Computed values

1. Pd2ZnIn (space group P4/mmm, No. 123), Vac_In×, 32-atom supercell, elemental reference states: LDA (remark: doubtful: it includes the strain energy of another functional's geometry) formation energy 1.81 eV
2. SrHfPd2 (110) (space group P4/mmm, No. 123), 4.8 Å thick film: TM density of states within about 0.2 eV of the Fermi level 0.732 states/eV per atom
3. MoGeSi (space group P4/mmm, No. 123): WC density of states within about 0.4 eV of the Fermi level 0.190 states/eV per atom
4. ZrSe2Br2 (space group P-1), sheet, 1 layer: SCAN+rVV10 electron affinity 4.42 eV
5. RhPt6Au (space group P4/mmm), Hg substituting for Au, 1 in 4: WC density of states within about 0.4 eV of the Fermi level 1.451 states/eV per atom
6. rock salt sodium hydride (001), 9.6 Å thick film: LDA theoretical smallest direct gap 4.063 eV
7. ordered AlAs0.2Sb0.8 (space group I-4, No. 82): HSE12 theoretical widest gap near the Fermi level 2.061 eV, theoretical gap between filled and empty levels 2.061 eV
8. Y2PtTe (10-10) (space group R-3m, No. 166), 10.6 Å thick film: PBEsol density of states within about 0.2 eV of the Fermi level 0.546 states/eV per atom